Computed values

According to LDA, rhombohedral PbZnTe2 in R3m (+2% biaxial strain in the (0001) plane, other dimensions held) has a mean electron mass of 0.29 electron masses.
According to MS-B86bl, monoclinic As2Se3 in C2/m has a mean electron mass of 0.15 electron masses. Measurements on As2Se3 (phase not stated) find an electron mass of 0.36 m_e.
According to vdW-DF-cx, α-PbO2-type GeO2 in Pbcn has a mean electron mass of 0.21 electron masses.
According to PBEsol+D3(BJ), triclinic C4H8N2O2Se in P-1 (-1% biaxial strain in the (010) plane) (remark: doubtful: the cell may not be fully relaxed) has a mean electron mass of 4.28 electron masses.
At the r²SCAN level, rhombohedral InTlF6 in R-3 (on the lattice of InRhF6) shows a mean electron mass of 0.50 electron masses.
According to GGA-PBEsol, monoclinic CsCdGaP2 in C2/m has a mean electron mass of 0.16 electron masses.
According to r2SCAN-L, AlSiO3 in P-31m (+1% biaxial strain in the (0001) plane) (remark: doubtful) has a mean electron mass of 1.20 electron masses.
At the mBJ level, hawleyite (CdS) shows a mean electron mass of 0.25 electron masses. Measurements on CdS (hexagonal, P63mc) find an electron mass of 0.21 m_e.
At the r²SCAN level, trigonal Pb2Zn2SSe3 in P3m1 shows a mean electron mass of 0.42 electron masses.
According to r2SCAN+D3(BJ), cubic Kr in Fm-3m has a mean electron mass of 0.47 electron masses. In the lab, Kr (solid, Fm-3m) shows an electron mass of 0.5 m_e (from Wannier series of methyl iodide impurity, impurity absorption spectra).
At the r²SCAN level, trigonal MgMn5Te6 in P3m1 shows a mean electron mass of 2.29 electron masses.
At the LDA level, Bi2Te3 in P21/m shows a mean electron mass of 0.11 electron masses. In experiments on Bi2Te3 (tetradymite, R-3m), the electron mass is 0.58 m_e (density-of-states).
At the GGA-PBEsol level, orthorhombic Ag2SiO3 in P212121 (+1.5% biaxial strain in the (001) plane) shows a mean electron mass of 0.58 electron masses.
At the r2SCAN+rVV10 level, monoclinic C5Cl8F4N2O in C2/c shows a mean electron mass of 2.09 electron masses.
At the r2SCAN+rVV10 level, monoclinic ordered Sn0.5Ge0.5Se in Pm (-1.5% uniaxial strain along [010]) shows a mean electron mass of 0.36 electron masses.
At the r²SCAN level, CsNaBi2Ti4O12 in Amm2 (-1% biaxial strain in the (001) plane) (remark: doubtful) shows a mean electron mass of 0.79 electron masses.